| formula | system | theory | remark | shortest nonbonded distance from adsorbate Cl to surface Zr [Å] | largest change in Si-Cl bond length on adsorption [Å] |
|---|---|---|---|---|---|
| SiCl4 adsorbed on fluorinated monoclinic ZrO2(-111), with 18.0 F per nm² | coverage 0.75 per nm², intact | r²SCAN+rVV10 | the surface is metastable, as it has a lower form | 3.76 | 0.019 |